Simulation summary

DFT-r2SCAN gives Zr3N2 [#71] a mean Zr on-site force constant of 218 N/m and a mean N on-site force constant of 191 N/m.

DFT-r2SCAN gives CdZnS2 [P-4m2] a mean Cd on-site force constant of 103 N/m, a mean Zn on-site force constant of 99 N/m and a mean S on-site force constant of 139 N/m.

r²SCAN+U predicts that FePO4·2H2O [P21/c] has a mean Fe on-site force constant of 273 N/m, a mean H on-site force constant of 251 N/m, a mean P on-site force constant of 973 N/m and a mean O on-site force constant of 414 N/m.

DFT-r2SCAN gives Ba [#229] a mean Ba on-site force constant of 22 N/m.

DFT-r2SCAN gives anatase HfO2 [I41/amd] a mean Hf on-site force constant of 404 N/m and a mean O on-site force constant of 229 N/m.

r²SCAN+U predicts that cubic spinel CdCr2O4 has a mean Cd on-site force constant of 175 N/m, a mean Cr on-site force constant of 361 N/m and a mean O on-site force constant of 233 N/m.

DFT-r2SCAN predicts that Ba2ErRuO6 [#225] has a mean Ba on-site force constant of 90 N/m, a mean Er on-site force constant of 261 N/m, a mean Ru on-site force constant of 555 N/m and a mean O on-site force constant of 170 N/m.

r²SCAN+rVV10 gives Ba2ScGaSe5 [#36] a mean Ba on-site force constant of 75 N/m, a mean Sc on-site force constant of 109 N/m, a mean Ga on-site force constant of 142 N/m and a mean Se on-site force constant of 95 N/m.

DFT-r2SCAN gives LiCa2SiN3 [P21/c] a mean Li on-site force constant of 75 N/m, a mean Ca on-site force constant of 133 N/m, a mean Si on-site force constant of 517 N/m and a mean N on-site force constant of 246 N/m.

r²SCAN+U gives V2O3 [#2] a mean V on-site force constant of 291 N/m and a mean O on-site force constant of 213 N/m.

DFT-r2SCAN gives Na2S2O6·2H2O [Pnma] a mean Na on-site force constant of 52 N/m, a mean H on-site force constant of 282 N/m, a mean S on-site force constant of 1160 N/m and a mean O on-site force constant of 419 N/m.

r²SCAN+rVV10 predicts that EuI2 [Pnma] has a mean Eu on-site force constant of 60 N/m and a mean I on-site force constant of 46 N/m.

DFT-r2SCAN gives D022 TiAl3 a mean Ti on-site force constant of 189 N/m and a mean Al on-site force constant of 124 N/m.

r²SCAN+rVV10 gives In4As3P [#215] a mean In on-site force constant of 134 N/m, a mean As on-site force constant of 156 N/m and a mean P on-site force constant of 155 N/m.

DFT-r2SCAN gives Mg2PtSi [#194] a mean Mg on-site force constant of 94 N/m, a mean Pt on-site force constant of 136 N/m and a mean Si on-site force constant of 139 N/m.

DFT-r2SCAN gives NaNd(SO4)2 [#2] a mean Na on-site force constant of 32 N/m, a mean Nd on-site force constant of 214 N/m, a mean S on-site force constant of 1249 N/m and a mean O on-site force constant of 365 N/m.